Calculated properties

HSE06 gives the neutral platinum vacancy (V_Pt) (site 1 of 5) in monoclinic Pt5Pd7 in Cm (36-atom cell, Pd-rich) (remark: doubtful: it includes the strain energy of another functional's geometry) a defect formation enthalpy ΔHf of 1.03 eV.
r2SCAN+rVV10 gives a neutral Y interstitial in YMn2Ga2C in P4/mmm (24-atom cell, from the pure elements) a defect formation enthalpy ΔHf of 6.06 eV.
HSE06 predicts that a neutral hydrogen self-interstitial (H_i) in rhombohedral SrAsH in R3m (36-atom cell, from the pure elements) (remark: doubtful: it includes the strain energy of another functional's geometry) has a defect formation enthalpy ΔHf of 1.47 eV.
MACE-MPA-0 (machine-learned potential) predicts that the neutral oxygen vacancy (V_O) (5-fold site) in orthorhombic gadolinium aluminate in Imma (40-atom cell, from the pure elements) has a defect formation enthalpy ΔHf of 6.18 eV.
MACE-MPA-0 (machine-learned potential) predicts that the neutral platinum vacancy (V_Pt) in tetragonal Pt2CuZn in P4/mmm (32-atom cell, from the pure elements) has a defect formation enthalpy ΔHf of 1.46 eV.
HSE06 gives a neutral germanium-on-platinum antisite defect (Ge_Pt) in rhombohedral Ba2Pt6GaGe in R-3m (30-atom cell, from the pure elements) (remark: doubtful: it includes the strain energy of another functional's geometry) a defect formation enthalpy ΔHf of 0.89 eV.
GGA-PBEsol predicts that the neutral platinum vacancy (V_Pt) (site 1 of 3) in tetragonal Ca2Pt4Zn3Ga in P-4m2 (30-atom cell, from the pure elements) has a defect formation enthalpy ΔHf of 1.62 eV.
r²SCAN predicts that the neutral tellurium vacancy (V_Te) (site 2 of 3) in trigonal ordered CdS0.5Te0.5 in P3m1 (36-atom cell, from the pure elements) (remark: doubtful: two programs disagree under PBEsol) has a defect formation enthalpy ΔHf of 2.26 eV.
GGA-PBEsol predicts that a neutral Al-on-Ag antisite (site 3 of 3) in Ag5Al in P4/mmm (24-atom cell, Ag-rich) has a defect formation enthalpy ΔHf of -0.14 eV.
r²SCAN gives the neutral molybdenum vacancy (Vac_Mo) in rhombohedral TaVMoC2 in R3m (35-atom cell, from the pure elements) a defect formation enthalpy ΔHf of 2.93 eV.
HSE06+D3(BJ) predicts that the neutral selenium vacancy (V_Se) (site 7 of 7) in trigonal Hf3Ta2S3Se7 in P3m1 (45-atom cell, from the pure elements) (remark: doubtful: it includes the strain energy of another functional's geometry) has a defect formation enthalpy ΔHf of 4.36 eV.
r2SCAN+D3(BJ) gives a neutral Bi vacancy (6-fold site) in a sheet of Bi2Te3 (30-atom cell, Bi-rich) (remark: doubtful: it includes the strain energy of another functional's geometry) a defect formation enthalpy ΔHf of 2.41 eV.
HSE06 predicts that the neutral gallium vacancy (V_Ga) in tetragonal YbGa2Al2 in I4/mmm (25-atom cell, from the pure elements) (remark: doubtful: it includes the strain energy of another functional's geometry) has a defect formation enthalpy ΔHf of 0.62 eV.
TM gives a neutral P vacancy (site 1 of 3) in Ga6N2P3As in P3m1 (36-atom cell, from the pure elements) (remark: doubtful: it includes the strain energy of another functional's geometry) a defect formation enthalpy ΔHf of 2.75 eV.
r²SCAN predicts that a neutral Se-on-S antisite in Sr3SSe2 in P-3m1 (24-atom cell, from the pure elements) has a defect formation enthalpy ΔHf of 0.22 eV.
GGA-PBEsol predicts that a neutral Ru-on-Cr antisite in CrRu3 in Imm2 (36-atom cell, Cr-rich) has a defect formation enthalpy ΔHf of -0.12 eV.
LDA predicts that a neutral sodium-on-thallium antisite defect (Na_Tl) in monoclinic Na2TlAs in P2_1/m (32-atom cell, from the pure elements) (remark: doubtful: it includes the strain energy of another functional's geometry) has a defect formation enthalpy ΔHf of -0.17 eV.
GGA-PBEsol predicts that the neutral aluminum vacancy (V_Al) (site 1 of 4) in trigonal ScInAl2N4 in P3m1 (48-atom cell, from the pure elements) (remark: doubtful: the cell, or its vacuum, may be too small for this result) has a defect formation enthalpy ΔHf of 8.15 eV.
optB88-vdW predicts that a neutral Pb vacancy (4-fold site) in Pb4F7I in Cmcm (24-atom cell, from the pure elements) has a defect formation enthalpy ΔHf of 5.91 eV.
vdW-DF2 predicts that the neutral barium vacancy (V_Ba) in cubic ordered Ba0.5Sr0.5Al2 in F-43m (24-atom cell, from the pure elements) has a defect formation enthalpy ΔHf of 1.19 eV.
GGA-PBEsol gives the neutral rhodium vacancy (V_Rh) (site 3 of 3) in tetragonal La2MnRh4Ge3 in P-4m2 (30-atom cell, from the pure elements) (remark: not the ground state) a defect formation enthalpy ΔHf of 1.52 eV.
BLYP gives the neutral iron vacancy (V_Fe) (site 1 of 5) in strontium hexaferrite (SrFe12O19) (64-atom cell, from the pure elements) (remark: doubtful: it includes the strain energy of another functional's geometry) a defect formation enthalpy ΔHf of 4.87 eV.
r²SCAN gives the neutral gallium vacancy (V_Ga) (site 3 of 3) in tetragonal ordered NbGa1.5Al1.5 in P-4m2 (32-atom cell, from the pure elements) a defect formation enthalpy ΔHf of 2.39 eV.
GGA-PBEsol predicts that a neutral Cd vacancy (site 3 of 5) in MgCd5S6 in P3m1 (48-atom cell, from the pure elements) has a defect formation enthalpy ΔHf of 4.15 eV.
SevenNet-l3i5 (machine-learned potential) predicts that the neutral phosphorus vacancy (V_P) in monoclinic RbTaP2O8 in C2/m (36-atom cell, from the pure elements) has a defect formation enthalpy ΔHf of 10.94 eV.
r²SCAN gives the neutral silicon vacancy (V_Si) in rhombohedral Ta2RuCoSi2 in R-3m (24-atom cell, from the pure elements) a defect formation enthalpy ΔHf of 1.84 eV.
HSE06 gives a neutral iridium-on-copper antisite defect (Ir_Cu) in cubic Ir7Cu in Fm-3m (32-atom cell, Ir-rich) (remark: doubtful: it includes the strain energy of another functional's geometry) a defect formation enthalpy ΔHf of -0.47 eV.
OFR2 gives a neutral Rh-on-Pt antisite in MoRhPt in I4mm (27-atom cell, from the pure elements) (remark: doubtful: it includes the strain energy of another functional's geometry) a defect formation enthalpy ΔHf of 0.26 eV.
r2SCAN+D3(BJ)-ATM predicts that a neutral Ti vacancy (site 5 of 5) in ZrTi7C4 in Pm (36-atom cell, from the pure elements) has a defect formation enthalpy ΔHf of 4.69 eV.
r2SCAN+rVV10 predicts that a neutral Ti vacancy (14-fold site) in Ti2Ni2Cu2InAl in P-4m2 (32-atom cell, from the pure elements) has a defect formation enthalpy ΔHf of 2.34 eV.
GGA-PBEsol gives a neutral phosphorus self-interstitial (P_i) in trigonal Hf4Bi2AsP in P-3m1 (32-atom cell, from the pure elements) a defect formation enthalpy ΔHf of 2.40 eV.
r2SCAN+SOC gives a neutral Ir vacancy in Ru3Ir2Cu2Al3 in P-1 (30-atom cell, from the pure elements) (remark: doubtful: it includes the strain energy of another functional's geometry) a defect formation enthalpy ΔHf of 1.51 eV.